Simulation summary

Crystal	Symmetry	System	Theory	Remark	Result	observed
monoclinic Mg<sub>2</sub>RuSi<sub>2</sub>	C2/m	-	r²SCAN	-	total magnetic moment per atom 0.00 μB per atom	-
TlLuS2	R-3m	-	r²SCAN+rVV10	-	density ρ 7.49 g/cm³; ΔE vs. competing phases -44 meV/atom; E<sub>coh</sub> per atom 4.96 eV atom⁻¹	-
orthorhombic magnesium silicon nitride	-	-	Slack's formula on r²SCAN's elastic constants	-	Slack-model lattice thermal conductivity κ<sub>L</sub> at 300 K 24.81 W/m-K	thermal conductivity = 23 W/(m K) (ceramic, 300 K)
PtS	R-3m	-	optB86b-vdW	-	total magnetic moment per atom 0.00 μB per atom	-
phenakite (beryllium silicate)	-	-	Boltzmann equation in r²SCAN	-	κ<sub>ph</sub> anisotropy ratio (max/min, 300 K, r2SCAN-BTE) 1.60; lowest directional κ<sub>L</sub> at 300 K (r2SCAN, phonon BTE) 50.13 W/m-K; mean phonon Γ/ω (r2SCAN, 300 K) 0.3 %; directionally averaged lattice thermal conductivity κ<sub>L</sub> at 300 K from the r2SCAN phonon BTE 60.24 W/m-K	-
tetragonal AgMg<sub>2</sub>GaSe<sub>4</sub>	I-42m	-	Boltzmann equation in r²SCAN	-	Wigner coherence term as a fraction of the total lattice thermal conductivity at 300 K (r2SCAN, Boltzmann transport) 3.67 %; κ<sub>ph</sub> anisotropy ratio (max/min, 300 K, r2SCAN-BTE) 1.07; lowest directional κ<sub>L</sub> at 300 K (r2SCAN, phonon BTE) 2.44 W/m-K; mean relative phonon linewidth at 300 K (BTE, r2SCAN) 1.95 %; directionally averaged lattice thermal conductivity κ<sub>L</sub> at 300 K from the r2SCAN phonon BTE 2.56 W/m-K; average lattice thermal conductivity at 300 K for a grain size of 20 nm (r2SCAN) 0.947 W/m-K	-
YInN2	Pna21	-	HSE06	-	calculated min. direct gap 2.70 eV; calculated band-gap energy (incl. SOC) 2.54 eV	-
orthorhombic Nb<sub>4</sub>BeC<sub>2</sub>	Cmcm	-	r²SCAN, from the optical spectrum	-	free-carrier plasma frequency ω<sub>p</sub> 3.01 eV	-
ScNaGe₂O₆ (221̄)	#15	-	r²SCAN	-	surface energy σ 1.04 J m-2	-
monoclinic NaPH<sub>2</sub> (sodium dihydrogen phosphide)	C2/c	-	AMSET without the carriers' screening of phonons (r²SCAN's bands fitted to HSE06's, with spin-orbit coupling)	-	hole mobility at 900 K (AMSET) 2 cm²/(V s); p-type PF_max (AMSET, 900 K) 5.1 μW/(cm K²); AMSET thermopower at 900 K for 10¹⁹ cm⁻³ hole doping 532 μV K⁻¹; dimensionless figure of merit at 900 K, optimized over hole concentration, for an assumed phonon thermal conductivity 0.36; μ<sub>h</sub> (AMSET, 900 K, second-best axis) 1 cm²/(V s); inverse hole lifetime due to polar phonons in the impurity-free crystal at 900 K 1042.2 per ps	-
tetragonal RhTaO<sub>4</sub>	I4<sub>1</sub>md	-	phonons at Γ and the response to a field (r²SCAN)	-	static dielectric constant used in AMSET 25.3; effective PO phonon energy ħω_PO 51 meV	-
hexagonal Ba<sub>3</sub>SrNb<sub>2</sub>O<sub>9</sub>(10-11)	P6<sub>3</sub>/m	-	r²SCAN	perhaps lowered by a distortion	surface energy σ 0.99 J m-2	-
huebnerite manganese tungstate	-	temperature: 300	HSE06	without scattering by spins	largest eigenvalue of the κ<sub>l</sub> tensor at 300 K (HSE06 + BTE) 6.42 W/m-K; isotopically pure mean κ<sub>L</sub> at 300 K (HSE06, BTE) 4.41 W/m-K; a-axis lattice thermal conductivity at 300 K (BTE, HSE06) 4.09 W/m-K; κ<sub>L</sub> along b at 300 K (BTE, HSE06) 2.71 W/m-K; BTE-predicted c-direction phonon thermal conductivity κ<sub>ph</sub> at 300 K in HSE06 6.38 W/m-K	-
KCuSe	P63/mmc	-	r²SCAN+rVV10	-	density ρ 4.27 g/cm³; ΔE vs. competing phases 11 meV/atom; E<sub>coh</sub> per atom 3.39 eV atom⁻¹	-
hexagonal RbSr(CO<sub>3</sub>)F	P-6m2	-	HSE06	-	calculated band-gap energy 6.00 eV	-
triclinic Pb<sub>8</sub>U<sub>3</sub>Te<sub>5</sub>O<sub>32</sub>	P-1	-	HSE06	-	density ρ 8.26 g/cm³; ΔE vs. competing phases 11 meV/atom	-
tetragonal Zr<sub>2</sub>Ge(103)	I4/mcm	-	r²SCAN	-	workfunction 3.59 eV	-
orthorhombic Y<sub>2</sub>IrGe	Amm2	-	r²SCAN	-	formation energy -0.94 eV atom⁻¹	-
rhombohedral CuFeO<sub>3</sub>	R-3	-	r²SCAN+U	-	V/N 9.8 Å³ per atom	-
Ho3Pt7Ge4	C2/m	-	r²SCAN	-	rigidity modulus 57 GPa; E-modulus 153 GPa	-
orthorhombic ScCrC<sub>2</sub>(010)	Pmmn	-	r²SCAN	-	surface energy σ 2.59 J m-2	-
orthorhombic La<sub>11</sub>Cu<sub>4</sub>In<sub>9</sub>	Cmmm	-	r²SCAN+rVV10	-	bulk modulus 55 GPa	-
WC-type molybdenum monocarbide	-	-	PBEsol	-	ρ<sub>ph</sub>(300 K) along the most conductive axis 7.13 μΩ-cm; resistivity anisotropy ρ<sub>max</sub>/ρ<sub>min</sub> 1.21; ρ<sub>ph</sub>(77 K) from Ziman's resistivity formula 0.30 μΩ-cm; temperature coefficient of the phonon-limited resistivity at 300 K 0.542 % per K; electron momentum relaxation time at 300 K (Drude model) 35.2 fs; PBEsol plasma energy 4.28 eV	-
CrNbO5	P4/n	-	r²SCAN+U+rVV10	-	density ρ 4.20 g/cm³; ΔE vs. competing phases 104 meV/atom; electronic density of states at the Fermi level N(E<sub>F</sub>) 0.30 per eV per atom	-